{"formula": "Sc₂S₂Se", "sg": "R3m, No. 160", "xc": "PET-OMAD-S+D3(BJ) (machine-learned potential)", "C44 [GPa]": 19.98, "isotropic Poisson ratio (VRH)": 0.234}
{"formula": "MgSc₃Ni₂", "sg": "P4/mmm, No. 123", "xc": "PET-OMat-S (machine-learned potential)", "C44 [GPa]": 44.87, "isotropic Poisson ratio (VRH)": 0.288, "longitudinal acoustic velocity (polycrystalline average) [km s⁻¹]": 5.337, "transverse elastic wave velocity in the polycrystal [km s⁻¹]": 2.912, "Debye characteristic temperature from elastic data [K]": 365.5}
{"formula": "VFe₂Ni₅", "sg": "I4/mmm, No. 139", "xc": "PET-OMat-S (machine-learned potential)", "C44 [GPa]": 128.8, "isotropic Poisson ratio (VRH)": 0.285, "longitudinal acoustic velocity (polycrystalline average) [km s⁻¹]": 5.892, "transverse elastic wave velocity in the polycrystal [km s⁻¹]": 3.229, "Debye characteristic temperature from elastic data [K]": 478.7}
{"formula": "BaAuZn₂Pb", "sg": "I4mm, No. 107", "xc": "MACE-MPA-0 (machine-learned potential)", "C44 [GPa]": 15.30, "isotropic Poisson ratio (VRH)": 0.363, "longitudinal acoustic velocity (polycrystalline average) [km s⁻¹]": 2.556, "transverse elastic wave velocity in the polycrystal [km s⁻¹]": 1.184, "Debye characteristic temperature from elastic data [K]": 133.8}